Calculated properties

[HSE12s] Al3CuInMg2Ge2 [Amm2]: calculated band gap = 0.00 eV
[r2SCAN+rVV10] InCoSc3 (10-10) [P6_3/mmc], 5.9 Å thin film: electronic DOS in a window of about ±0.2 eV centered on the Fermi energy = 1.318 states/eV per atom
[PBEsol] Sn2GeSi (001) [P2_1/m], film thickness: 7.0 Å, termination: H: electron affinity (EA) = 3.96 eV
[HSE06] InZr6C [R-3]: electronic DOS in a window of about ±0.4 eV centered on the Fermi energy = 0.648 states/eV per atom
[HSE06] PtCo2Fe (100) [I-4m2], 7.2 Å thin film: electron work function = 4.35 eV
[r2SCAN] CoRhHfSc (110) [F-43m], 4.5 Å thin film: average distance from each atom to its closest neighbor = 2.578 angstrom, geometric slab thickness excluding atomic radii = 2.517 angstrom, smallest interatomic separation = 2.556 angstrom
[r2SCAN] FeNi5Pt8In2 [Fmmm]: formation energy per atom = -0.28 eV/atom
[PET-OMAD-S+D3(BJ) (machine-learned potential)] GaAl5In2Se4S4 [Cm]: Voigt–Reuss–Hill shear modulus = 19.26 GPa, isotropic Young's modulus in the Voigt–Reuss–Hill (VRH) scheme = 49.72 GPa, highest zone-center phonon frequency of the computed cell = 450.3 cm^-1, VRH Poisson's ratio = 0.291
[TASK] La3Ni4Si2 [C2/m]: electronic DOS in a window of about ±0.2 eV centered on the Fermi energy = 0.698 states/eV per atom
[r2SCAN] Mg3Cd3Se2Te4 [P3m1], V substituting for Cd (site 1 of 3), 1 in 9: calculated maximum bandgap in the neighbourhood of the Fermi energy = 1.060 eV, calculated electronic gap between occupied and empty levels = 1.060 eV
[PBEsol] TlKS [P2_1/m] (remark: without LO-TO splitting): maximum zone-center phonon frequency (no LO-TO splitting) = 207 cm^-1
[r2SCAN] Ag2CaS2 (10-11) [P-3m1], 9.5 Å thin film: IP = 4.89 eV
[r2SCAN] CoGdSi3 [I4mm]: magnetization M = 1.39 μ_B/atom
[r2SCAN] ZnSn3O4 [Amm2], nanosheet, 1 monolayer (remark: doubtful: it includes the strain energy of another functional's geometry): formation energy per atom = -1.27 eV/atom
[r2SCAN] Pt7Hf [C2/m], Hf_Pt[0] defect (next to 12 Pt), supercell size: 32 atoms, chemical potential limit: Pt-rich (remark: doubtful): defect formation enthalpy ΔHf = 1.01 eV
[PET-OMAD-S (machine-learned potential)] In3AuTi4 [P4/mmm]: formation energy per atom = -0.26 eV/atom